Computed values

Within r²SCAN+rVV10, PbInCl3 [Pnma] is found to have a mass per unit volume of 4.74 g/cm^3, an E$_{hull}$ (compound itself excluded from the hull) of 54 meV atom⁻¹ and a cohesive energy of 3.17 eV/atom.
TaPt$_2$(0001) [P$\bar{3}$m1] was studied in DFT (r2SCAN), where its electron work function equals 5.90 eV.
Within r²SCAN+rVV10, CaGeAs [Cmcm] is found to have a B$_0$ of 50 GPa.
chalcopyrite MgSnAs$_2$ was studied in HSE06+D3, where its magnetic moment per atom equals 0.00 Bohr magnetons per atom.
Within DFT (r2SCAN), Hg$_5$Ga$_{16}$Ge$_3$As$_{24}$ [Pmm2] (slab: large) (remark: +0.23 eV on another face) is found to have an E$_{ads}$(O) from r2SCAN of 0.57 eV.
Lu3Bi(BO3)4 [R3] was studied in DFT (r2SCAN), where its B$_0$ equals 98 GPa.
The (116) surface of ZrCoNiGaAl4 [I4mm] was studied in DFT (r2SCAN), where its E$_{surf}$ equals 1.78 J/m^2.
Within r²SCAN+rVV10, HgBe$_2$Te$_3$ [Imm2] is found to have an E$_f$ of -0.32 eV/atom.
Within r²SCAN+rVV10, Ca$_3$In$_4$O$_9$ [C2/m] is found to have a G of 68 GPa and an E of 178 GPa.
Within hybrid DFT (HSE06), GeO(SO$_4$) [C2/c] is found to have a theoretical band gap of 5.56 eV.
LaSn2Se2I3 [Cmcm] was studied in DFT (r2SCAN), where its mass per unit volume equals 5.40 g/cm^3, its E$_{hull}$ (compound itself excluded from the hull) equals 14 meV atom⁻¹ and its cohesive energy equals 3.51 eV/atom.
An interstitial helium atom (He$_{i}$) in B2 PdAl [Pm$\bar{3}$m] was studied in DFT (r2SCAN), where its net cell magnetic moment change ΔM for one added He atom equals 0.00 μ_B.
Within DFT (PBEsol), MgTiN$_2$ [R$\bar{3}$m] is found to have a mass per unit volume of 4.30 g/cm^3.
Au$_5$Zn(001) [C2/m] was studied in DFT (r2SCAN), where its electron work function equals 5.24 eV.
Gd$_8$Hf$_8$O$_{27}$ [P$\bar{4}$m2] was studied in DFT (r2SCAN), where its mass per unit volume equals 8.87 g/cm^3, its E$_{hull}$ (compound itself excluded from the hull) equals 39 meV atom⁻¹ and its cohesive energy equals 7.43 eV/atom.
Within DFT (r2SCAN), Na$_2$Mo$_3$O$_{10}$ [C2/c] is found to have a V/N of 14.3 Å³ per atom.